| crystal | case | method | result |
|---|---|---|---|
| gaseous B(NMe2) | name: (dimethylamido)boron | ωB97M-V//ωB97X-D3(BJ) | contribution of boron 2s atomic orbitals to the molecular orbital that loses an electron on vertical ionization 56 %; contribution of boron 2p atomic orbitals to the molecular orbital that loses an electron on vertical ionization 31 %; rms radius of the hole orbital for vertical ionization 1.3 Å |
| gaseous BMe | name: methylboron | ωB97M-V//ωB97X-D3(BJ) | contribution of boron 2s atomic orbitals to the molecular orbital that loses an electron on vertical ionization 43 %; contribution of boron 2p atomic orbitals to the molecular orbital that loses an electron on vertical ionization 38 %; contribution of carbon 2p atomic orbitals to the molecular orbital that loses an electron on vertical ionization 7 %; contribution of hydrogen 1s atomic orbitals to the molecular orbital that loses an electron on vertical ionization 4 %; proportion of the orbital losing an electron on vertical ionization that is not described by the free atoms' occupied shells 6 %; rms radius of the hole orbital for vertical ionization 1.4 Å |
| gaseous BCl(OiPr) | name: chloro(isopropoxo)boron | ωB97M-V//ωB97X-D3(BJ) | contribution of boron 2s atomic orbitals to the molecular orbital that loses an electron on vertical ionization 32 %; contribution of boron 2p atomic orbitals to the molecular orbital that loses an electron on vertical ionization 32 %; contribution of chlorine 3p atomic orbitals to the molecular orbital that loses an electron on vertical ionization 16 %; contribution of oxygen 2p atomic orbitals to the molecular orbital that loses an electron on vertical ionization 9 %; proportion of the orbital losing an electron on vertical ionization that is not described by the free atoms' occupied shells 10 %; rms radius of the hole orbital for vertical ionization 1.5 Å |